DFT results

* NaLiMn2Te4 (Pm): MACE-MPA-0 (machine-learned potential) lowest zone-centre optic mode frequency (negative when imaginary) -27.29 1/cm
* CsPbCl2Br perovskite (P4/mmm), -2% axial strain in the [100] direction: PBE volume 40 Å³ per atom